Calculated properties

Cs3BiO3 (P213) was studied in r2SCAN+rVV10, where its density equals 5.73 g/cm³, its energy relative to competing phases equals -106 meV per atom and its cohesion energy equals 3.46 eV atom⁻¹.
MoFeLi3O5 (P1, No. 1) was studied in r²SCAN, where its formation energy per atom equals -2.10 eV atom⁻¹.
Within derived from a calculation of effective masses (r2SCAN on HSE06+D3's structure, without spin-orbit coupling), copper iodide (CuI) (P-3m1, No. 164) is found to have an average in-plane hole effective mass (r2SCAN) of 1.96 m_0.
Within r²SCAN, Na13Ac3C2P2 (P4/mmm) is found to have a formation energy per atom of -0.33 eV atom⁻¹.
NiLiRb2H6 (P-3m1, No. 164) was studied in r²SCAN, where its maximum magnetic moment on an individual atom equals 0.50 μB, its magnetisation μ0M equals 0.08 T, its absolute DOS spin polarization at EF equals 100 % and its E(lowest non-FM order) − E(FM) equals 15 meV per magnetic atom.
Within r2SCAN+rVV10, La2AcTl (P4/mmm) is found to have a mean atomic volume of 33.6 Å3/atom.
Within GGA-PBEsol, zirconium tin carbide MAX phase is found to have a ρ(300 K) of 17.1 uOhm cm.
Experiment gives KIO3 (P1) an optical gap of 4.02 eV (single crystal, 298 K, optical absorption edge). Within HSE, potassium iodate (KIO3) (R3c, No. 161) is found to have a calculated minimum direct energy gap of 3.95 eV and a calculated band gap including spin-orbit coupling of 3.74 eV.
LiRb2Cl3 (P4/nmm, No. 129) was studied in HSE, where its calculated minimum direct energy gap equals 6.38 eV.
Ga2TeSe2 (Cc) was studied in r2SCAN, of the electrons alone, at long wavelengths, where its refractive index n equals 2.767 and its double refraction equals 0.095.
Within HSE, In2CuLiS4 (I-4, No. 82) is found to have a calculated band gap of 2.07 eV.
Within r2SCAN+rVV10, In3I2Cl (C2/m, No. 12) is found to have a mean atomic volume of 33.6 Å3/atom.